First-principles data

* alpha-cristobalite SiO2 (space group P41212): GGA-PBEsol cell parameter a 5.031 Å, c 7.015 Å, calculated density 2.247 g/cc, average distance from each atom to its closest neighbor 1.619 Å, smallest first-neighbour distance of silicon 1.619 Å, longest center-to-vertex distance in the Si coordination polyhedron 1.619 Å; vs experiment: a = 4.957, c = 6.89 Å (α-cristobalite), density 2.26 g/cm³ (cristobalite, X-ray density, phase in fly ash sintered at 1200 C, X-ray diffraction)
* trigonal ZnMgSSe (space group P3m1, no. 156), +1.2% biaxial strain in the (0001) plane: GGA-PBEsol cell parameter a 4.050 Å, c 6.433 Å, calculated density 3.647 g/cc, average distance from each atom to its closest neighbor 2.393 Å, smallest first-neighbour distance of selenium 2.470 Å, longest center-to-vertex distance in the Se coordination polyhedron 2.595 Å